{"formula": "Hg2K", "case": "(110) slab, about 9 Å thick, with Zn for the outermost Hg", "xc": "r²SCAN", "remark": "doubtful", "density of states N(E) averaged over approximately EF ± 0.2 eV [states/eV per atom]": 0.388}
{"formula": "AlGaNSb", "sg": "#17", "xc": "r²SCAN", "theoretical bandgap [eV]": 0.00}
{"formula": "BiLi3S3", "sg": "#161", "case": "substitutional lead on the bismuth site (Pb_Bi), 12.5% Pb", "xc": "HSEsol", "theoretical max. energy gap near EF [eV]": 2.297, "theoretical ε(lowest unoccupied) − ε(highest occupied) [eV]": 0.648, "maximum site-projected spin moment [μB]": 0.185}
{"formula": "AsBInN (11-20) surface", "sg": "#160", "case": "5.2 Å film", "xc": "GGA-PBE", "WF [eV]": 4.67}
{"formula": "ordered AlSb0.5As0.5", "sg": "#115", "xc": "rSCAN", "mixing energy relative to AlAs and AlSb in the F-43m structure [meV per atom]": 39.81}
{"formula": "ordered Pt2Ge0.5Si0.5", "sg": "#12", "case": "neutral antisite platinum on the germanium sublattice (Pt_Ge), 24-atom cell, from the pure elements", "xc": "r²SCAN", "remark": "doubtful: it includes the strain energy of another functional's geometry", "E_f [eV]": 2.50}
{"formula": "ordered SnSe1.25S0.75", "sg": "#8", "case": "2D sheet, 1 layer", "xc": "HSE06@PBE", "remark": "doubtful", "electron affinity χ [eV]": 5.04}
{"formula": "PdSi2Ti (0 1 0) surface", "sg": "#26", "case": "9.5 Å film", "xc": "GGA-PBEsol", "WF [eV]": 4.71}
{"formula": "NbO6Sr2Ti", "sg": "#87", "case": "substitutional sodium on the strontium site (Na_Sr), 1 in 6", "xc": "vdW-DF2", "remark": "doubtful: it includes the strain energy of another functional's geometry", "substitution energy [eV]": 1.92}
{"formula": "NiSi (0 0 1) surface", "sg": "#59", "case": "18.7 Å film", "xc": "r²SCAN", "density of states N(E) averaged over approximately EF ± 0.2 eV [states/eV per atom]": 0.322}
{"formula": "Ir2Ni3PdSi3", "sg": "#38", "xc": "PET-OMat-S (machine-learned potential)", "volume per atom [Å3/atom]": 12.5}
{"formula": "PbSnSTe", "sg": "R3m", "xc": "GGA-PBEsol", "minimum optical phonon frequency ω_min at the Γ point (imaginary modes negative) [cm⁻¹]": 35.36}